Calculated properties

Crystal; Case; Functional; Remark; Result
RuO₃* → RuO₂* + O* on Ru(0001) precovered with 5.9 N/nm²; surface cell area 1.02 nm²; r2SCAN+rVV10//rev-vdW-DF2; the same calculation in rev-vdW-DF2 missed its lab check on clean surfaces' barriers; "activation barrier from the adsorbed reactant 0.20 eV; reverse activation barrier from the separately adsorbed products 0.59 eV; energy of the transition state less that on the clean surface, both relative to the gas 1.38 eV"
elementary step CH₂CHC* + * → CHCHC* + H* on Ir(111); -; RPBE//rev-vdW-DF2; -; activation barrier from the adsorbed reactant 0.80 eV
Rh(cyclo-CCH₂CH₂CHCHCH₂CH₂CH)* → Rh* + cyclo-CCH₂CH₂CHCHCH₂CH₂CH* on Rh(211); -; rev-vdW-DF2; "this method missed its lab check; DFT didn't follow the whole path; the saddle is mainly another motion than the bond's breaking"; activation barrier from the adsorbed reactant 1.51 eV
the reaction H2* → 2 H* on Mo(110) precovered with 6.2 Br per nm²; 1.12 nm² cell; RPBE//rev-vdW-DF2; -; "activation barrier from the adsorbed reactant 0.08 eV; reverse activation barrier from the separately adsorbed products 0.97 eV; energy of the transition state relative to the gas-phase reactant 0.01 eV; energy of the transition state less that on the clean surface, both relative to the gas 0.15 eV"